DFT results

r²SCAN run on Na2Cu2Si4O11 (P-1) finished: net magnetization = 0.00 μ_B/atom
GGA-PBE run on KTiF₅ (C222₁) finished: volumetric mass density = 2.48 g cm⁻³, formation energy ΔEcp relative to the most competing phases = -26 meV per atom, crystal binding energy relative to isolated atoms = 5.03 eV/atom
PBEsol+DMFT at 600 K with a fixed double counting run on KCo2Se2 (I4/mmm), double counting: fixed, kelvin: 600 finished: smaller of the magnetic-ion shares of the valence and conduction band edge states in DMFT, taken as 0 when no gap exists or a wide band sets it = 0.0 %, average long-lived magnetic moment of the Co atoms from DMFT = 1.7 Bohr magnetons
r²SCAN+U run on La2FeGaO6 (P21/c) finished: net magnetization = 0.00 μ_B/atom